YGaO3 (C2/m)
functional: PBEsol
avg. NN distance at the Y site (7 neighbors): 2.305 Å